Simulation summary

- Au2HgCl8 [C2/c, monoclinic]: r2SCAN+rVV10 electrons per atom (filled shells, Hg 5d) 10, band centre from the valence band top (filled shells, Hg 5d) -5.24 eV, electrons per atom (filled shells, Au 5d) 9.0, band centre from the valence band top (filled shells, Au 5d) -3.69 eV, electrons per atom (filled shells, Cl 3p) 5.4, band centre from the valence band top (filled shells, Cl 3p) -1.90 eV
- Na2CuSbS3 [P21/c]: DFT (r2SCAN) electrons per atom (filled shells, Cu 3d) 9.7, band centre from the valence band top (filled shells, Cu 3d) -1.72 eV, electrons per atom (filled shells, Sb 5s) 1.7, band centre from the valence band top (filled shells, Sb 5s) -9.11 eV, electrons per atom (filled shells, Sb 5p) 2.6, electrons per atom (filled shells, S 3p) 4.9
- Ba2RhAuZn6 [Fm-3m]: DFT (r2SCAN) electrons per atom (filled shells, Zn 3d) 10, band centre from the Fermi level (filled shells, Zn 3d) -7.42 eV
- BaCu2SnSe3S [P1]: r2SCAN+rVV10 electrons per atom (filled shells, Ba 5p) 6.0, band centre from the valence band top (filled shells, Ba 5p) -13.03 eV, electrons per atom (filled shells, Cu 3d) 9.8, band centre from the valence band top (filled shells, Cu 3d) -1.78 eV, electrons per atom (filled shells, Sn 5s) 1.3, band centre from the valence band top (filled shells, Sn 5s) -8.50 eV
- CaBa2C6O6N6 [R-3, rhombohedral]: DFT (r2SCAN) electrons per atom (filled shells, Ba 5p) 6.0, band centre from the valence band top (filled shells, Ba 5p) -10.30 eV, electrons per atom (filled shells, C 2p) 1.8, band centre from the valence band top (filled shells, C 2p) -5.81 eV, electrons per atom (filled shells, O 2p) 4.9, band centre from the valence band top (filled shells, O 2p) -2.62 eV
- Mn2CeNa3Se6 [C2/m, monoclinic]: DFT (r2SCAN) electrons per atom (filled shells, Ce 5d) 2.1, electrons per atom (filled shells, Ce 4f) 1.1, band centre from the Fermi level (filled shells, Ce 4f) -1.13 eV, electrons per atom (filled shells, Mn 3d) 5.3, band centre from the Fermi level (filled shells, Mn 3d) -3.25 eV, electrons per atom (filled shells, Se 4p) 4.9
- UPd2K2S4 [C2/m, monoclinic]: DFT (r2SCAN) electrons per atom (filled shells, K 3p) 6.0, band centre from the Fermi level (filled shells, K 3p) -14.51 eV, electrons per atom (filled shells, Pd 4d) 9.1, band centre from the Fermi level (filled shells, Pd 4d) -2.60 eV, electrons per atom (filled shells, U 6d) 2.6, electrons per atom (filled shells, U 5f) 2.9
- Zn9Cu3Zr2 [Cmcm, orthorhombic]: DFT (r2SCAN) electrons per atom (filled shells, Zr 4d) 3.8, band centre from the Fermi level (filled shells, Zr 4d) -1.89 eV, electrons per atom (filled shells, Cu 3d) 9.8, band centre from the Fermi level (filled shells, Cu 3d) -3.40 eV, electrons per atom (filled shells, Zn 3d) 10, band centre from the Fermi level (filled shells, Zn 3d) -7.53 eV
- SiO2 (silica) [P2_1/c, monoclinic]: DFT (r2SCAN) electrons per atom (filled shells, Si 3p) 0.9, band centre from the valence band top (filled shells, Si 3p) -4.63 eV, electrons per atom (filled shells, O 2p) 5.2, band centre from the valence band top (filled shells, O 2p) -2.76 eV
- La2AuGe [P21/m]: DFT (r2SCAN) electrons per atom (filled shells, Ge 4s) 1.4, band centre from the Fermi level (filled shells, Ge 4s) -8.10 eV, electrons per atom (filled shells, Ge 4p) 3.1, band centre from the Fermi level (filled shells, Ge 4p) -1.76 eV
- EuLiBS3 [Pnma, orthorhombic]: DFT (r2SCAN) electrons per atom (filled shells, Eu 5d) 1.4, electrons per atom (filled shells, Eu 4f) 6.9, band centre from the valence band top (filled shells, Eu 4f) -0.11 eV, electrons per atom (filled shells, B 2p) 2.3, electrons per atom (filled shells, S 3p) 4.6, band centre from the valence band top (filled shells, S 3p) -4.15 eV
- Al4La3Si4 [Immm, orthorhombic]: DFT (r2SCAN) electrons per atom (filled shells, Si 3p) 2.9, band centre from the Fermi level (filled shells, Si 3p) -3.68 eV
- Sn4Pr5 [Pnma, orthorhombic]: DFT (r2SCAN) electrons per atom (filled shells, Pr 5d) 2.1, band centre from the Fermi level (filled shells, Pr 5d) -1.64 eV, electrons per atom (filled shells, Sn 5s) 1.4, band centre from the Fermi level (filled shells, Sn 5s) -6.97 eV, electrons per atom (filled shells, Sn 5p) 3.0, band centre from the Fermi level (filled shells, Sn 5p) -1.64 eV
- Np6BaF25 [R-3m, rhombohedral]: r2SCAN+U electrons per atom (filled shells, F 2p) 5.5, band centre from the Fermi level (filled shells, F 2p) -5.43 eV
- AlZn4Ag3Sr2 [P-4m2, tetragonal]: DFT (r2SCAN) electrons per atom (filled shells, Ag 4d) 9.9, band centre from the Fermi level (filled shells, Ag 4d) -5.20 eV, electrons per atom (filled shells, Zn 3d) 10, band centre from the Fermi level (filled shells, Zn 3d) -7.48 eV, electrons per atom (filled shells, Al 3p) 3.2, band centre from the Fermi level (filled shells, Al 3p) -2.34 eV
- YbFrCl3 [Pm-3m, cubic]: r2SCAN+rVV10 electrons per atom (filled shells, Yb 5d) 1.0, band centre from the valence band top (filled shells, Yb 5d) -6.39 eV, electrons per atom (filled shells, Yb 4f) 13.9, band centre from the valence band top (filled shells, Yb 4f) -0.10 eV, electrons per atom (filled shells, Cl 3p) 5.5, band centre from the valence band top (filled shells, Cl 3p) -6.00 eV
- CaSr2Ba8 [C2/m, monoclinic]: DFT (r2SCAN) electrons per atom (filled shells, Ba 5p) 6.0, band centre from the Fermi level (filled shells, Ba 5p) -14.70 eV
- PdNiTe2 [P-1, triclinic]: DFT (r2SCAN) electrons per atom (filled shells, Te 5p) 4.2, band centre from the Fermi level (filled shells, Te 5p) -3.85 eV
- Sr4SbI5 [C2/m, monoclinic]: r2SCAN+rVV10 electrons per atom (filled shells, Sb 5s) 1.8, band centre from the valence band top (filled shells, Sb 5s) -7.69 eV, electrons per atom (filled shells, Sb 5p) 5.1, band centre from the valence band top (filled shells, Sb 5p) -0.70 eV, electrons per atom (filled shells, I 5p) 5.7, band centre from the valence band top (filled shells, I 5p) -3.12 eV
- Co7U3B2 [P6_3/mmc, hexagonal]: DFT (r2SCAN) electrons per atom (filled shells, B 2p) 2.5, band centre from the Fermi level (filled shells, B 2p) -4.48 eV
- Ni2ZnTeO6 [Pnnm, orthorhombic]: r2SCAN+U electrons per atom (filled shells, Zn 3d) 9.9, band centre from the valence band top (filled shells, Zn 3d) -5.48 eV, electrons per atom (filled shells, Ni 3d) 8.2, band centre from the valence band top (filled shells, Ni 3d) -2.51 eV, electrons per atom (filled shells, Te 5s) 0.7, band centre from the valence band top (filled shells, Te 5s) -10.02 eV
- In2RhBa8 [C2/m, monoclinic]: DFT (r2SCAN) electrons per atom (filled shells, Ba 5p) 6.0, band centre from the Fermi level (filled shells, Ba 5p) -14.41 eV, electrons per atom (filled shells, Rh 4d) 9.0, band centre from the Fermi level (filled shells, Rh 4d) -1.71 eV, electrons per atom (filled shells, In 5s) 1.7, band centre from the Fermi level (filled shells, In 5s) -4.83 eV
- Ni2(SO4)3 (nickel(III) sulfate) [C2/c, monoclinic]: r2SCAN+U electrons per atom (filled shells, Ni 3d) 8.1, band centre from the Fermi level (filled shells, Ni 3d) -2.77 eV, electrons per atom (filled shells, S 3p) 1.2, band centre from the Fermi level (filled shells, S 3p) -6.33 eV, electrons per atom (filled shells, O 2p) 4.8, band centre from the Fermi level (filled shells, O 2p) -3.26 eV
- Fr3P [P63/mmc]: r2SCAN+rVV10 electrons per atom (filled shells, P 3p) 4.7, band centre from the Fermi level (filled shells, P 3p) -0.45 eV